SnGe [P-6m2] (-2% uniaxial strain along [0001]) was studied in WC, where its DOS near E<sub>F</sub> (about ±0.2 eV) equals 0.052 states/eV per atom.

Within DFT (LDA), trigonal In<sub>2</sub>Mn<sub>3</sub>VC<sub>2</sub> [P3m1] is found to have a DOS near E<sub>F</sub> (about ±0.2 eV) of 0.794 states/eV per atom, a degree of spin polarisation around E<sub>F</sub> of -8.27 % and a largest on-site spin moment of 2.199 μ_B.

Within DFT (r2SCAN), orthorhombic PtRh<sub>3</sub>Mo<sub>4</sub> [Cmm2] is found to have a DOS near E<sub>F</sub> (about ±0.2 eV) of 0.606 states/eV per atom.

Within OFR2, orthorhombic Pd<sub>2</sub>Nb [Immm] ((100) in-plane biaxial strain of -3%, no out-of-plane cell relaxation) is found to have a DOS near E<sub>F</sub> (about ±0.2 eV) of 0.575 states/eV per atom, a Fermi velocity averaged over the Fermi surface of 5.598 10⁵ m/s, an E(ε) − E(0) of 50.19 meV/atom and a mean in-plane stress σ<sub>∥</sub> (positive = tensile) of -18.56 GPa.

Within DFT (r2SCAN), orthorhombic CdZnBa<sub>4</sub> [Cmmm] ((001) in-plane biaxial strain of -4.5%, no out-of-plane cell relaxation) is found to have a DOS near E<sub>F</sub> (about ±0.2 eV) of 0.999 states/eV per atom, an E(ε) − E(0) of 21.74 meV/atom and a mean in-plane stress σ<sub>∥</sub> (positive = tensile) of -1.875 GPa.

Within HSE12s, TiMo2V [F-43m] is found to have a DOS near E<sub>F</sub> (about ±0.2 eV) of 1.126 states/eV per atom and a Fermi velocity averaged over the Fermi surface of 4.961 10⁵ m/s.

Within hybrid DFT (HSE06), tetragonal InFeZr<sub>2</sub> [P4/mmm] (remark: doubtful: it relaxed to a cell whose proportions differ from the given one's by over 8%) is found to have a DOS near E<sub>F</sub> (about ±0.2 eV) of 0.399 states/eV per atom, a degree of spin polarisation around E<sub>F</sub> of 19.89 % and a largest on-site spin moment of 2.616 μ_B.

Within optB86b-vdW, Ta3NbW2 [P4/mmm] is found to have a DOS near E<sub>F</sub> (about ±0.2 eV) of 0.970 states/eV per atom.

monoclinic WNbS<sub>4</sub> [P2/m] was studied in GFN1-xTB (tight binding), where its DOS near E<sub>F</sub> (about ±0.2 eV) equals 0.636 states/eV per atom.

cubic perovskite OsBaO<sub>3</sub> (under 8 GPa pressure) was studied in DFT (r2SCAN), where its DOS near E<sub>F</sub> (about ±0.2 eV) equals 0.776 states/eV per atom.

tetragonal Co<sub>3</sub>Au<sub>4</sub> [I4/mmm] was studied in DFT (PBEsol), where its DOS near E<sub>F</sub> (about ±0.2 eV) equals 1.055 states/eV per atom, its degree of spin polarisation around E<sub>F</sub> equals -70.00 %, its shear modulus (VRH average) equals 46.16 GPa, its E<sub>VRH</sub> equals 127.8 GPa, its elastic modulus C<sub>11</sub> equals 260.3 GPa and its elastic modulus C<sub>12</sub> equals 139.9 GPa.

Within HSEsol, tetragonal ZnIn [I4<sub>1</sub>/amd] is found to have a DOS near E<sub>F</sub> (about ±0.2 eV) of 0.324 states/eV per atom and a Fermi velocity averaged over the Fermi surface of 16.25 10⁵ m/s.

CaLi2In [Fm-3m] (on the lattice of CaAu2In) was studied in AM05, where its DOS near E<sub>F</sub> (about ±0.2 eV) equals 0.662 states/eV per atom and its Fermi velocity averaged over the Fermi surface equals 4.037 10⁵ m/s.

AuAgIn [P4/nmm] was studied in optB88-vdW, where its DOS near E<sub>F</sub> (about ±0.2 eV) equals 0.338 states/eV per atom.

Within hybrid DFT (HSE06), orthorhombic Ni<sub>2</sub>BaSi [Pmmn] is found to have a DOS near E<sub>F</sub> (about ±0.2 eV) of 0.299 states/eV per atom, a shear modulus (VRH average) of 21.90 GPa, an E<sub>VRH</sub> of 59.21 GPa, a Poisson's ratio (Voigt–Reuss–Hill average) of 0.352, a polycrystalline longitudinal elastic wave velocity v<sub>l</sub> of 4.010 km/s and a polycrystalline transverse sound velocity of 1.916 km/s.

rhombohedral Mo<sub>2</sub>HfTi<sub>2</sub> [R-3m] was studied in r2SCAN+SOC, where its DOS near E<sub>F</sub> (about ±0.2 eV) equals 1.080 states/eV per atom.

LiO8 [Cm] (+3% shear strain between [010] and [100]) was studied in r2SCAN+D3(BJ), where its DOS near E<sub>F</sub> (about ±0.2 eV) equals 0.283 states/eV per atom.

Within DFT (PBEsol), Ag3InSnBi [R3] (remark: doubtful) is found to have a DOS near E<sub>F</sub> (about ±0.2 eV) of 0.307 states/eV per atom.

WPdPt [Cmcm] (+2.4% biaxial strain in the (100) plane) was studied in DFT (r2SCAN), where its DOS near E<sub>F</sub> (about ±0.2 eV) equals 0.590 states/eV per atom, its E(ε) − E(0) equals 29.66 meV/atom and its mean in-plane stress σ<sub>∥</sub> (positive = tensile) equals 12.66 GPa.

D022 TaAl3 [I4/mmm] (+0.75% shear strain between [100] and [001]) was studied in hybrid DFT (HSE06), where its DOS near E<sub>F</sub> (about ±0.2 eV) equals 0.108 states/eV per atom, its E(ε) − E(0) equals 0.317 meV/atom and its shear stress component equals 0.865 GPa.

Within r2SCAN+rVV10, rhombohedral Al<sub>3</sub>CoTa<sub>2</sub> [R-3m] (under 5 GPa pressure) is found to have a DOS near E<sub>F</sub> (about ±0.2 eV) of 0.730 states/eV per atom.

Within optB86b-vdW, tetragonal AlCuRu [I4mm] is found to have a DOS near E<sub>F</sub> (about ±0.2 eV) of 1.002 states/eV per atom and a Fermi velocity averaged over the Fermi surface of 2.882 10⁵ m/s.

Within r2SCAN+SOC, tetragonal CuPt<sub>5</sub>Zn<sub>2</sub> [I4/mmm] (keeping the Mg<sub>2</sub>Pt<sub>5</sub>Cu lattice) (remark: doubtful) is found to have a DOS near E<sub>F</sub> (about ±0.2 eV) of 0.566 states/eV per atom.

hexagonal RbBC [P6<sub>3</sub>/mmc] was studied in WC, where its DOS near E<sub>F</sub> (about ±0.2 eV) equals 0.073 states/eV per atom.